Calculated properties

With DFT-r2SCAN, we obtain for a substitutional Ga impurity at the Au site (Ga_{Au}) (site 1 of 3) in Au3CuSn4 [P2/m] (8.33% Ga substitution) (remark: doubtful: the k-mesh, or the interpolation on it, may be too coarse) a N(E) within ~0.4 eV of EF of 0.340 states/eV per atom.
Calculations on a neutral Cu self-interstitial (Cu_{i}) in Cu2As [P4/nmm] (24 atoms per supercell) with DFT-PBE yield a N(E) within ~0.4 eV of EF of 0.303 states/eV per atom.
Calculations on a (100) slab of Rh2Co4Ni [Imm2] (6.5-Å-thick slab) with DFT-PBE yield an average nearest-neighbor distance of 2.435 angstrom, a distance between the top and bottom atomic planes of the slab of 5.190 angstrom and a shortest nearest-neighbor distance of 2.336 angstrom.
Calculations on Cu3Pt [Pm-3m] with revPBE yield a Hill-averaged shear modulus GH of 48.95 GPa, an E_Hill of 132.8 GPa, a ΔE_mix vs. Fm-3m Cu and Fm-3m Pt of -131.7 meV/atom, a Hill-averaged Poisson ratio of 0.357, a longitudinal sound velocity vl (polycrystalline) of 4.269 km s⁻¹ and a polycrystalline transverse sound velocity of 2.015 km s⁻¹.
Calculations on a substitutional Nb impurity at the Sn site (Nb_{Sn}) (3-fold site) in Sn2CGe [R3m] (1-in-14 replacement) with PET-OMAD-S (machine-learned potential) yield a substitution energy of 0.06 eV.
Calculations on a (110) slab of NbN [I41md] (4.1-Å-thick slab) with DFT-PBE yield an average nearest-neighbor distance of 2.089 angstrom, a distance between the top and bottom atomic planes of the slab of 2.881 angstrom and a shortest nearest-neighbor distance of 2.056 angstrom.
Calculations on a (010) slab of Zn2NCl [Pna21] (3.6-Å-thick slab) with DFT-PBEsol yield an electron affinity (EA) of 3.80 eV.
With DFT-PBE, we obtain for a neutral N vacancy (V_{N}) in TiNbCN [R3m] (28-atom supercell, referenced to the pure elements) (remark: doubtful: it includes the strain energy of another functional's geometry) a formation energy of 1.88 eV.